DFT results

[DFT-r2SCAN] ferroelectric orthorhombic HfO2: one-dimensional r.m.s. amplitude of vibration of hafnium atoms at 0 K = 0.026 Å, one-dimensional r.m.s. amplitude of vibration of oxygen atoms at 0 K = 0.051 Å
[r2SCAN+rVV10] beta-BiCsS2 (P21/c, #14): one-dimensional r.m.s. amplitude of vibration of cesium atoms at 0 K = 0.051 Å, one-dimensional r.m.s. amplitude of vibration of bismuth atoms at 0 K = 0.040 Å, one-dimensional r.m.s. amplitude of vibration of sulfur atoms at 0 K = 0.065 Å
[DFT-r2SCAN] Ba5O21Tm8Zn4 (I4/m, #87): one-dimensional r.m.s. amplitude of vibration of barium atoms at 0 K = 0.036 Å, one-dimensional r.m.s. amplitude of vibration of thulium atoms at 0 K = 0.029 Å, one-dimensional r.m.s. amplitude of vibration of zinc atoms at 0 K = 0.039 Å, one-dimensional r.m.s. amplitude of vibration of oxygen atoms at 0 K = 0.057 Å
[DFT-r2SCAN] O6Pb2TiZr (P4mm, #99): one-dimensional r.m.s. amplitude of vibration of lead atoms at 0 K = 0.038 Å, one-dimensional r.m.s. amplitude of vibration of zirconium atoms at 0 K = 0.033 Å, one-dimensional r.m.s. amplitude of vibration of titanium atoms at 0 K = 0.039 Å, one-dimensional r.m.s. amplitude of vibration of oxygen atoms at 0 K = 0.063 Å
[DFT-r2SCAN] Al2HgSe4 (Fd-3m, #227): one-dimensional r.m.s. amplitude of vibration of mercury atoms at 0 K = 0.040 Å, one-dimensional r.m.s. amplitude of vibration of aluminum atoms at 0 K = 0.056 Å, one-dimensional r.m.s. amplitude of vibration of selenium atoms at 0 K = 0.041 Å
[DFT-r2SCAN] sinhalite (AlBMgO4): one-dimensional r.m.s. amplitude of vibration of magnesium atoms at 0 K = 0.048 Å, one-dimensional r.m.s. amplitude of vibration of aluminum atoms at 0 K = 0.042 Å, one-dimensional r.m.s. amplitude of vibration of boron atoms at 0 K = 0.049 Å, one-dimensional r.m.s. amplitude of vibration of oxygen atoms at 0 K = 0.048 Å
[r2SCAN+U] InO2W (C2/m, #12): one-dimensional r.m.s. amplitude of vibration of indium atoms at 0 K = 0.044 Å, one-dimensional r.m.s. amplitude of vibration of tungsten atoms at 0 K = 0.030 Å, one-dimensional r.m.s. amplitude of vibration of oxygen atoms at 0 K = 0.055 Å
[r2SCAN+U] AlCuFeO4 (P21, #4): one-dimensional r.m.s. amplitude of vibration of copper atoms at 0 K = 0.039 Å, one-dimensional r.m.s. amplitude of vibration of iron atoms at 0 K = 0.038 Å, one-dimensional r.m.s. amplitude of vibration of aluminum atoms at 0 K = 0.044 Å, one-dimensional r.m.s. amplitude of vibration of oxygen atoms at 0 K = 0.054 Å
[DFT-r2SCAN] Cl4GdLi (I41/a, #88): one-dimensional r.m.s. amplitude of vibration of lithium atoms at 0 K = 0.097 Å, one-dimensional r.m.s. amplitude of vibration of gadolinium atoms at 0 K = 0.038 Å, one-dimensional r.m.s. amplitude of vibration of chlorine atoms at 0 K = 0.061 Å
[DFT-r2SCAN] D03 Co3Fe: one-dimensional r.m.s. amplitude of vibration of iron atoms at 0 K = 0.039 Å, one-dimensional r.m.s. amplitude of vibration of cobalt atoms at 0 K = 0.039 Å
[r2SCAN+U] CrMoO3 (R-3): one-dimensional r.m.s. amplitude of vibration of chromium atoms at 0 K = 0.035 Å, one-dimensional r.m.s. amplitude of vibration of molybdenum atoms at 0 K = 0.031 Å, one-dimensional r.m.s. amplitude of vibration of oxygen atoms at 0 K = 0.050 Å
[r2SCAN+rVV10] HfCl4 (P2/c): one-dimensional r.m.s. amplitude of vibration of hafnium atoms at 0 K = 0.039 Å, one-dimensional r.m.s. amplitude of vibration of chlorine atoms at 0 K = 0.064 Å